Calculated properties

compound; system; theory; remark; oxygen K-edge absorption threshold shift ΔE relative to the same atom in the absence of the defect [eV]; defect-induced shift of the same atom's O K-edge absorption centroid [eV]
melt-quenched amorphous InGaZnO4 (quench rate 270 K/ps); "O atom (neighbours Ga at 1.86 Å (which has 4 O), Zn at 2.05 Å (4 O), In at 2.18 Å (6 O), In at 2.36 Å (6 O); 2.58 Å from the defect) at an O vacancy (charge 0; the missing O was bonded to 1 In, 2 Ga and 1 Zn; nearest metals In at 1.2 Å, Ga at 1.7 Å, Ga at 2.3 Å, Zn at 2.6 Å and In at 3.6 Å)"; r²SCAN with half a core hole; "such values missed their lab check; a learned potential made the glass"; -0.15; -0.32
amorphous In-Zn-O with In:Zn = 5:1; "O atom (neighbours In at 2.11 Å (which has 5 O), In at 2.12 Å (5 O), In at 2.23 Å (6 O), In at 2.27 Å (6 O); 3.8 Å from the defect) at an O vacancy (charge +2; the missing O was bonded to 3 In; nearest metals In at 1.9 Å, In at 2.1 Å, In at 3.0 Å, In at 3.6 Å and In at 3.7 Å)"; LAK with a full core hole on r²SCAN geometries; "such values missed their lab check; a learned potential made the glass; includes a lasting rearrangement of the glass"; -0.28; 0.59